Simulation summary

Crystal  Space group  System  Theory  Result  expt.
yttrium aluminum telluride (Y3AlTe6)  R-3, rhombohedral  -  AM05  calculated smallest direct gap 1.119 eV  -
ilmenite-type LiNbO3  R-3, rhombohedral  +5.4% shear strain between [1-100] and [0001]  HSE  calculated smallest direct gap 5.586 eV; energy relative to the unstrained cell 1.804 meV/atom; shear stress 0.933 GPa  unstrained LiNbO3 (R3c): smallest direct gap = 3.9 eV (single crystal, 298 K, direct transition)
CdAs2  I4122  +0.8% biaxial strain in the (100) plane  HSE  calculated smallest direct gap 1.477 eV; energy relative to the unstrained cell 0.467 meV/atom; mean in-plane stress, positive in tension 0.454 GPa  -
strontium magnesium hydride (Sr2MgH6)  P-3m1, trigonal  +2% uniaxial strain along [11-20]  DD-PBE0  calculated smallest direct gap 4.407 eV  -